First-principles data

compound	symmetry	functional	remark	largest imaginary phonon frequency [cm^-1]	phonon cutoff frequency [cm^-1]	highest longitudinal-optic mode frequency at the Brillouin zone centre [cm^-1]
monoclinic Ca4BiO13P3	P21/m, No. 11	r2SCAN	has imaginary modes	-38	1149	1149